## tetragonal lanthanum vanadate
r2SCAN, on the structure from HSE06, of the electrons alone, at long wavelengths results
n$_{r2SCAN}$: 1.970
r²SCAN-calculated refractive index anisotropy Δn: 0.211

## RbAg$_{2}$AsO$_{4}$ [No. 121]
G₀W₀@r2SCAN, with spin-orbit coupling where it matters, averaged at 300 K, over all directions results
mean G₀W₀ electron effective mass: 0.30 m_0

## Sr$_{2}$ZnSi$_{3}$ [No. 69]
isotropic Eliashberg theory in r2SCAN results
superconducting critical temperature T$_{c}$ from the isotropic Eliashberg equations: 6.8 K

## Zn$_{2}$Te$_{3}$O$_{8}$ [No. 15]
AMSET without the carriers' screening of phonons (r2SCAN's bands fitted to HSE06's, with spin-orbit coupling) results
ratio of POP to total scattering rate for electrons in the pristine crystal at T = 900 K: 97 %
AMSET n-type PF_best/PF_worst at 900 K and the optimal doping for the best axis: 4.6
maximum n-type power factor along the best axis at 900 K (AMSET): 4.1 μW/(cm K²)
electrical conductivity σ calculated with AMSET for 10¹⁹ cm⁻³ electron doping at 900 K: 1 S/cm
μ$_{e}$ (n = 10¹⁹ cm⁻³, 900 K, AMSET): 1 cm²/Vs

## Ho2Rh3Sn5 [Cmc21], (041) surface
r²SCAN results
surface energy per unit area: 1.12 J/m2

## SrSCl [No. 71]
r2SCAN+rVV10 results
magnetic moment per atom: 0.00 μB/atom

## InAl$_{2}$N$_{3}$ [No. 36]
a calculation of effective masses (r2SCAN on HSE06's structure, without spin-orbit coupling) results
splitting between the top two valence bands at the VBM: 0.07 eV

## Gd$_{3}$GaO [No. 221]
Boltzmann equation in r2SCAN results
fractional contribution of intermode tunnelling to κ$_{ph}$ at T = 300 K from the phonon Boltzmann equation in r2SCAN: 2.17 %
mean relative phonon linewidth at 300 K (r2SCAN): 1.7 %

## GdBiTe [P4/nmm]
r²SCAN results
magnetic moment per atom: 0.00 μB/atom

## cubic perovskite strontium stannate
r2SCAN, without spin-orbit coupling, over all directions results
average electron effective mass: 0.23 m_0

## 2H-silver nickelate [No. 194]
r²SCAN results
intermediate-to-maximum principal plasma frequency ratio: 1
solar absorptance of a flat surface: 65 %
T$_{vis}$ (daylight, 10 nm thick film): 51 %
Q$_{LSP}$ (−ε′/ε″) at 633 nm: 0.00
reflectivity R(λ = 633 nm): 28 %
reflectance difference between polarizations at 633 nm: 3 points

## SrCaLaBiO$_{6}$ [No. 4]
r2SCAN+rVV10 results
V/N: 14.7 Å³ per atom

## Ca3NiSn3 [C2/m], wavelength: 633, thickness: 10
r²SCAN results
lowest plasma energy ħω_p over all polarisations: 2.03 eV
intermediate-to-maximum principal plasma frequency ratio: 0.55
reflectivity R(λ = 633 nm): 47 %
Q$_{LSP}$ (−ε′/ε″) at 633 nm: 0.00
CIELAB L*: 72
a* value: 2

## Tb2H4Se [R-3m]
DD-r2SCANH results
remark: 4f levels left out
minimum direct energy gap less the fundamental gap with the dielectric-dependent hybrid DD-r²SCANH: 0.25 eV

## Hf$_{4}$TiN$_{4}$ [No. 87]
r²SCAN results
intermediate-to-maximum principal plasma frequency ratio: 1
solar absorptance of a flat surface: 37 %
T$_{vis}$ (daylight, 10 nm thick film): 23 %
Q$_{LSP}$ (−ε′/ε″) at 633 nm: 0.31
reflectivity R(λ = 633 nm): 67 %
reflectance difference between polarizations at 633 nm: 15 points

## Nb2AlC MAX phase [P63/mmc]
r²SCAN results
α²F-weighted log-average phonon energy from r2SCAN: 26.8 meV
defect-free London length λ$_{L}$ with the r2SCAN functional: 48 nm
ξ$_{0}$ (clean limit, r2SCAN): 4264 nm
electron–phonon coupling constant times mean square phonon energy in r2SCAN: 500 meV²

## ThCr2Si2-type ScCo$_{2}$Si$_{2}$
isotropic Eliashberg theory in r2SCAN results
superconducting critical temperature T$_{c}$ from the isotropic Eliashberg equations: 0.0 K

## chalcopyrite MgSnAs2 [I-42d]
AMSET without the carriers' screening of phonons (r2SCAN's bands fitted to HSE06's, with spin-orbit coupling) results
ratio of POP to total scattering rate for electrons in the pristine crystal at T = 300 K: 96 %
AMSET n-type PF_best/PF_worst at 300 K and the optimal doping for the best axis: 1.0
maximum n-type power factor along the best axis at 300 K (AMSET): 6.1 μW/(cm K²)
electrical conductivity σ calculated with AMSET for 10¹⁹ cm⁻³ electron doping at 300 K: 859 S/cm
μ$_{e}$ (n = 10¹⁹ cm⁻³, 300 K, AMSET): 536 cm²/Vs

## AlB [R-3m]
phonons alone in r2SCAN, at 300 K results
r2SCAN electron mean free path at 300 K: 20.1 nm

## K$_{2}$CdSnO$_{4}$ [No. 5]
HSE06, with r2SCAN's spin-orbit correction results
theoretical photodiode E$_{g}$: 3.23 eV

## HgGaSbTe [No. 160], (01-15) slab
r²SCAN results
surface energy per unit area: 0.37 J/m2

## CaLaFeMoO6 [Pc]
r2SCANh results
theoretical smallest valence-to-conduction band separation at the same k-point: 0.89 eV
mass density: 5.90 g/cm3
energy relative to competing phases: 22 meV/atom

## Heusler Co$_{2}$ZnGe
r²SCAN results
maximum local moment m$_{max}$: 0.76 μ_B
spontaneous magnetization: 0.00 T
magnitude of the spin polarisation P at the Fermi energy: 0.00 %
energy gain of the FM state over the most stable alternative spin configuration: -34 meV per magnetic atom

## Sc$_{2}$OsPb [No. 123], (001) slab
r2SCAN+rVV10 results
workfunction: 4.24 eV